First-principles data

Crystal	Case	Theory	Remark	Result
amorphous InGaZnO_x (In/Ga/Zn molar ratio 4/1/1)	H atom (neighbours Zn at 1.75 Å (which has 4 O), Ga at 1.80 Å (4 O), In at 2.40 Å (4 O); nearest O at 2.52 and 2.55 Å) at an O vacancy with one H 3.5 Å away (charge 0; as H on metal; the missing O was bonded to 2 In, 1 Ga and 1 Zn; the metals nearest to the vacant site are Zn at 1.9 Å, In at 1.9 Å, Zn at 2.7 Å, In at 2.7 Å and In at 3.5 Å)	r2SCAN	not checked against measurements; a learned potential made the glass; it may ionize in a larger cell; this form is never the stable one in HSE06	¹H isotropic hyperfine coupling constant 39.1 MHz; ¹H hyperfine interaction along the principal axis of weakest coupling 37.6 MHz; principal value of A(¹H) with the second-largest magnitude 37.8 MHz; largest-magnitude eigenvalue of the ¹H hyperfine matrix 41.9 MHz
amorphous In-Zn oxide (In:Zn = 2:1)	H atom (neighbours Zn at 1.73 Å (which has 4 O), In at 1.83 Å (4 O); nearest O at 2.24 and 2.63 Å) at an O vacancy with one H 2.6 Å away (charge 0; as H on metal; the missing O was bonded to 3 In and 1 Zn; the metals nearest to the vacant site are In at 1.8 Å, Zn at 1.9 Å, In at 2.2 Å, In at 2.7 Å and In at 3.4 Å)	HSE06 on r2SCAN geometries	not checked against measurements; a learned potential made the glass; the structure isn't a minimum in HSE06; it may ionize in a larger cell; this form is never the stable one in HSE06	¹H isotropic hyperfine coupling constant 38.1 MHz; ¹H hyperfine interaction along the principal axis of weakest coupling 36.8 MHz; principal value of A(¹H) with the second-largest magnitude 37.0 MHz; largest-magnitude eigenvalue of the ¹H hyperfine matrix 40.7 MHz
amorphous InGaZnO_x (In/Ga/Zn molar ratio 1/3/2)	H that isn't a hydroxyl's at an O vacancy holding one H (charge 0; with one electron trapped on metals)	LAK on r2SCAN geometries	not checked against measurements; a learned potential made the glass; such forms are almost never the stable ones; some sites may ionize in a larger cell; some sites have a separate and much higher structure than the next lower charge's	isotropic ¹H hyperfine constant averaged over the 7 sites coordinated by 1 Ga and 1 Zn 73 MHz; isotropic ¹H hyperfine constant averaged over the 3 sites coordinated by 1 In and 1 Ga 102 MHz